Computed values

AgS₂V (space group P6₃/mmc, No. 194) | DFT-HSE06 | calculated least direct gap: 0.21 eV